Calculated properties

(11-20)-oriented trigonal SnPb2S2Te surface (space group P-3m1), d_slab = 8.5 Å / r2SCAN / nearest-neighbor distance averaged over all atoms 2.741 angstrom / film thickness t from the outermost nuclear positions 6.929 angstrom / shortest interatomic distance 2.607 angstrom
(110)-oriented tetragonal ordered Zr0.5Ti0.5Fe surface (space group P4/mmm), d_slab = 6.4 Å / PBEsol+DMFT / calculated band gap Eg 0.00 eV